Ba2SrAl3Si3H3 (space group #146) by r2SCAN (remark: doubtful: it includes the strain energy of another functional's geometry) -> ΔH_mix relative to SrAlSiH (P3m1) and BaAlSiH (P3m1) 3.074 meV/atom